Computed values

formula, symmetry, case, method, remark, result
(11-20)-oriented AlCCrZr surface, No. 187, film 4.6 angstroms in thickness, PBEsol, -, mean distance to the nearest neighbour 2.184 Å; distance between the film's outermost nuclei 3.301 Å; shortest distance between two atoms 1.914 Å
(100)-oriented BiBrMnS2 surface, No. 12, film 18.7 angstroms in thickness, HSE06, not the ground state, mean distance to the nearest neighbour 2.568 Å; distance between the film's outermost nuclei 17.54 Å; shortest distance between two atoms 2.468 Å
(001)-oriented Ag8Cr surface, No. 139, film 6.1 angstroms in thickness, r2SCAN, -, mean distance to the nearest neighbour 2.866 Å; distance between the film's outermost nuclei 4.087 Å; shortest distance between two atoms 2.863 Å
Sr4Ag, I4/m, "(001) surface, 8.1 Å film", r2SCAN, -, mean distance to the nearest neighbour 3.340 Å; distance between the film's outermost nuclei 6.194 Å; shortest distance between two atoms 3.242 Å
(100)-oriented LaMgNO surface, No. 29, film 5.7 angstroms in thickness, HSE06, -, mean distance to the nearest neighbour 2.053 Å; distance between the film's outermost nuclei 4.085 Å; shortest distance between two atoms 1.890 Å
CaPS3, No. 148, "2D form, N = 4 layers", HSE06+D3, -, mean distance to the nearest neighbour 2.184 Å; height between the outermost atoms 23.29 Å; mean spacing of the layers 6.652 Å
(001)-oriented Ge6Hf2Ta surface, No. 21, film 20.7 angstroms in thickness, r2SCAN, -, mean distance to the nearest neighbour 2.702 Å; distance between the film's outermost nuclei 18.52 Å; shortest distance between two atoms 2.679 Å
(001)-oriented Co8In surface, No. 139, film 5.3 angstroms in thickness, PBEsol, -, mean distance to the nearest neighbour 2.381 Å; distance between the film's outermost nuclei 4.309 Å; shortest distance between two atoms 2.336 Å
(010)-oriented Co3Ni2Pt3 surface, No. 71, film 9.3 angstroms in thickness, PBEsol, -, mean distance to the nearest neighbour 2.509 Å; distance between the film's outermost nuclei 7.485 Å; shortest distance between two atoms 2.448 Å
(100)-oriented BaPd2Sn2 surface, No. 129, film 9.5 angstroms in thickness, r2SCAN, -, mean distance to the nearest neighbour 2.790 Å; distance between the film's outermost nuclei 7.606 Å; shortest distance between two atoms 2.633 Å
TaPtZn2, P4mm, "(110) surface, 6.0 Å film", r2SCAN, -, mean distance to the nearest neighbour 2.624 Å; distance between the film's outermost nuclei 4.699 Å; shortest distance between two atoms 2.591 Å
(100)-oriented Br2Cl4Rb2Ti surface, No. 139, film 14.3 angstroms in thickness, HSE06, -, mean distance to the nearest neighbour 2.636 Å; distance between the film's outermost nuclei 14.19 Å; shortest distance between two atoms 2.289 Å
(11-20)-oriented CNTaTi surface, No. 160, film 4.6 angstroms in thickness, r2SCAN, -, mean distance to the nearest neighbour 2.091 Å; distance between the film's outermost nuclei 3.198 Å; shortest distance between two atoms 2.037 Å
MgY2Ag, -, "(110) film, about 10 Å thick, with Au for the outermost Ag", PBEsol, -, mean distance to the nearest neighbour 3.030 Å; height between the outermost atoms 7.944 Å; distance from a replaced site to the nearest atom of the rest of the film 2.895 Å
TiHg, -, "(101) film, about 14 Å thick, with Cd for the outermost Hg", PBEsol, doubtful, mean distance to the nearest neighbour 2.829 Å; height between the outermost atoms 12.26 Å; distance from a replaced site to the nearest atom of the rest of the film 2.912 Å
paramontroseite VO2, Pnma, "(100) surface, 18.5 Å film", r2SCAN, -, mean distance to the nearest neighbour 1.829 Å; distance between the film's outermost nuclei 18.07 Å; shortest distance between two atoms 1.744 Å